Crystal & Space group & Case & Functional & True stress at 1% elongation [GPa] & True stress at 2.5% elongation [GPa] & True stress at 5% elongation [GPa] & True stress at 7.5% elongation [GPa] & True stress at 10% elongation [GPa] & True stress at 12.5% elongation [GPa] \\
\hline
AlP & F$\bar{4}$3m, cubic & stretched along [111], otherwise unconstrained & r²SCAN & 1.62 & 4.00 & 7.79 & 11.3 & 14.2 & 16.5 \\